- bare Ru(0001), (cyclopentadienyl)tris(dimethylamido)hafnium adsorbed on a full inhibitor layer of butanal (bound by butanal → C4H7O* + ½ H2; 3.8 per nm²), less one molecule per cell,, 1.57 nm² cell: optB88-vdW//r2SCAN+rVV10 (remark: not checked against measurements; the inhibitors move aside, over an unknown barrier) non-dissociative adsorption energy (negative if bound) -1.14 eV
- clean Mo(110), H2 adsorbed on a full inhibitor layer of benzaldehyde (bound by benzaldehyde → C7H5O* + ½ H2; 2.0 per nm²), slab cell with a surface area of 1.54 nm²: optB88-vdW//r2SCAN+rVV10 (remark: r2SCAN+rVV10 missed its lab check on layers' densities and losses) non-dissociative adsorption energy (negative if bound) -0.16 eV
- amorphous SiO2 with 4.1 OH per nm², tetrakis(dimethylamido)hafnium adsorbed on a full inhibitor layer of benzotriazole (bound by benzotriazole + OH* → C6H4N3* + H2O; 2.1 per nm²), less one molecule per cell,, 1.45 nm² cell: ωB97M-V//r2SCAN+rVV10 (remark: not checked against measurements; one patch of a glass that a learned potential made; the reference layer relaxed to a lower form; the slab has a lower form) non-dissociative adsorption energy (negative if bound) -1.09 eV
- bare TiN(100), (1-ethyl-1,4-cyclohexadiene)(ethylbenzene)ruthenium adsorbed on a full inhibitor layer of ethanol (bound by EtOH → C2H5O* + ½ H2; 6.7 per nm²), 1.78 nm² cell: rev-vdW-DF2//r2SCAN+rVV10 (remark: not checked against measurements; its electronic state is in doubt) non-dissociative adsorption energy (negative if bound) -0.53 eV
- amorphous HfO2 with 6.7 OH per nm², (cyclopentadienyl)tris(dimethylamido)hafnium adsorbed on a full inhibitor layer of benzenethiol (bound by PhSH + OH* → C6H5S* + H2O; 4.2 per nm²), 1.19 nm² cell: HSE06-D3(BJ)//r2SCAN+rVV10 (remark: not checked against measurements; one patch of a glass that a learned potential made) non-dissociative adsorption energy (negative if bound) -0.89 eV
- clean W(110), methoxo(methyl)bis(methylcyclopentadienyl)hafnium adsorbed on a full inhibitor layer of acetic acid (bound by AcOH → C2H3O2* + ½ H2; 7.4 per nm²), slab cell with a surface area of 1.48 nm²: r2SCAN+rVV10 (remark: not checked against measurements) non-dissociative adsorption energy (negative if bound) -0.65 eV
- amorphous Al₂O₃ surface with an OH density of 7.2 nm⁻², HfCl4 adsorbed on a full inhibitor layer of butylphosphonic acid (bound by BuPO3H2 + OH* → PC4H10O3* + H2O; 5.4 per nm²), slab cell with a surface area of 1.11 nm²: HSE06-D3(BJ)//r2SCAN+rVV10 (remark: not checked against measurements; one patch of a glass that a learned potential made; the reference layer relaxed to a lower form; the slab has a lower form) non-dissociative adsorption energy (negative if bound) -0.49 eV
- clean Cu(111), RuO4 adsorbed on a full inhibitor layer of hexanethiol (bound by HexSH → C6H13S* + ½ H2; 6.1 per nm²), slab cell with a surface area of 1.48 nm²: r2SCAN+rVV10 (remark: not checked against measurements; the adsorbed precursor has a lower state, perhaps behind a barrier) non-dissociative adsorption energy (negative if bound) -0.80 eV
- N-bound MoO₂Br fragment from the reaction of MoO₂Br₂ with surface N-H (byproduct HBr) on amorphous Si₃N₄ having 4.3 NH₂ and 4.3 NH per nm², H2 adsorbed, slab cell with a surface area of 1.16 nm²: rev-vdW-DF2//r2SCAN+rVV10 (remark: not checked against measurements; one patch of a glass that a learned potential made; the precursor's own reaction is doubtful; the slab has a lower form) non-dissociative adsorption energy (negative if bound) -0.11 eV